Simulation summary

Task: estimate the r²SCAN result for orthorhombic Ag3 Bi4 Li1 O8 Se4 Zr2 (C222, orthorhombic).
Answer: average bond length from Ag to its 8 closest atoms 2.714 Å

Q: What does r²SCAN give for Li3AgBi4Zr2O8Se4 (C222)?
A: The average bond length from Ag to its 8 closest atoms is 2.660 Å.

Task: estimate the PBEsol result for orthorhombic Ag3 Ca4 Co2 Cu1 O4 S4 (C222, orthorhombic).
Answer: average bond length from Ag to its 8 closest atoms 2.668 Å